{"compound": "triclinic Ta2Sn3Se10 (tantalum tin selenide)", "space_group": "P-1", "system": "neutral Se antisite on the Sn site (Se_Sn) (site 2 of 2), vs. pure elements, 30 atoms/cell", "method": "rVV10", "E_f [eV]": 1.41}
{"compound": "hexagonal intermetallic Zr3Co2Ga4", "space_group": "P-6", "system": "Mn replacing Co (Mn_Co) (next to 3 Ga and 6 Zr), site fraction 1/6", "method": "r2SCAN", "substitution energy [eV]": 1.03}